First-principles data

Compound; Space group; Case; Functional; Remark; Result
YSc4N5; I4/m; (001) surface, 4.6 Å film; DFT-PBE; -; "mean distance to the nearest neighbour 2.151 Å; distance between the film's outermost nuclei 2.621 Å; shortest distance between two atoms 2.115 Å"
ZrGeSi; F222; -; DFT-PBEsol; -; density of states within about 0.4 eV of the Fermi level 0.333 states/eV per atom
Sn2Si2SSe7; P1; -; DFT-PBEsol; doubtful: it includes the strain energy of another functional's geometry; energy of mixing from Sn4SSe7 and Si4SSe7 in the C2 structure -14.47 meV/atom
lutetium fluoride (LuF3); P-3m1; (10-10) face, 9.9-Å-thick slab; HSE06@PBE; -; electron affinity 1.7 eV
VTiSi4; C2/m; -; revPBE; doubtful: it includes the strain energy of another functional's geometry; formation energy -0.4 eV/atom
fcc nickel; -; (111) face, 8.1-Å-thick slab; DFT-PBE; -; net magnetic moment 0.7 μB/atom
ZrHfN2; Pm; neutral V(N) center (site 1 of 6), cell size N_atoms = 24; DFT-PBEsol; -; density of states within about 0.4 eV of the Fermi level 0.315 states/eV per atom
W2GeSi3; P4mm; (110) face, 4.6-Å-thick slab; DFT-PBE; -; "mean distance to the nearest neighbour 2.560 Å; distance between the film's outermost nuclei 3.300 Å; shortest distance between two atoms 2.522 Å"
MoWN2; P-3m1; -; DFT (r2SCAN); -; formation energy -0.4 eV/atom
Zn3S2Se; P3m1; (11-20) face, 7.7-Å-thick slab; DFT (LDA); -; ionization energy 6.1 eV
SnGe2S5O; P1; -; MACE-MPA-0+D3(BJ) (machine-learned potential); -; bulk modulus 30 GPa
Co2FeMoP2; P-62m; neutral N(i) center, cell size N_atoms = 36; DFT-PBE; -; largest shift of a host atom 0.870 Å